PBEsol run on β-TaNO finished: computed VBM–CBM gap = 1.83 eV; vs observed: band gap 2.4 eV
PET-OMat-S (machine-learned potential) run on Al1 Hf1 Lu1 Nb1 in Pmm2 (remark: without LO-TO splitting) finished: top zone-centre optical mode = 250 1/cm
GFN1-xTB (tight binding) run on γ-Si3N4, -1.2% biaxial strain in the (001) plane finished: hole effective mass (harmonic mean over directions) = 0.872 m_e, E_strain = 4.311 meV atom⁻¹, mean in-plane stress σ∥ (positive = tensile) = -6.520 GPa
PBEsol run on O8 Si1 W1 Zr2 in R3m, +2.25% uniaxial strain along [0001], other dimensions held finished: E_strain = 5.463 meV atom⁻¹, applied uniaxial stress (σ > 0 for tension) = 3.225 GPa
PBEsol run on Al1 O3 Sc1 in R32, -1% uniaxial strain along [0001] (remark: doubtful) finished: hole effective mass (harmonic mean over directions) = 1.148 m_e
r2SCAN run on C1 Hf2 Si1 in Pmmn, at 3 GPa finished: a = 3.245 Å, lattice parameter b = 5.075 Å, c = 7.470 Å, theoretical density = 10.72 g/cm3, average nearest-neighbor distance ⟨dNN⟩ = 2.335 Å, minimum first-shell distance around Hf = 2.252 Å
PBE run on Cd4 S1 Se3 in Pmmm finished: DOS near EF (about ±0.2 eV) = 0.143 states/eV per atom
PW91 run on Ge1 O4 Si1 in P-6m2 finished: electron effective mass = 0.54 m_e
rev-vdW-DF2 run on Mo1 Se1 Te1 in Pm, +1.6% biaxial strain in the (001) plane finished: a = 6.004 Å, lattice parameter b = 3.472 Å, c = 13.56 Å, theoretical density = 7.111 g/cm3, average nearest-neighbor distance ⟨dNN⟩ = 2.615 Å, minimum first-shell distance around Se = 2.548 Å
PBE run on AgHgH3 in Pm-3m, on the lattice of NaHgH3 finished: DOS near EF (about ±0.2 eV) = 0.198 states/eV per atom
PBE run on Ca1 Co4 O8 in R-3m finished: largest atomic spin magnetic moment = 0.435 μB
PBEsol run on Nb in Im-3m finished: DOS near EF (about ±0.2 eV) = 1.488 states/eV per atom, ⟨vF⟩ = 5.719 10⁵ m/s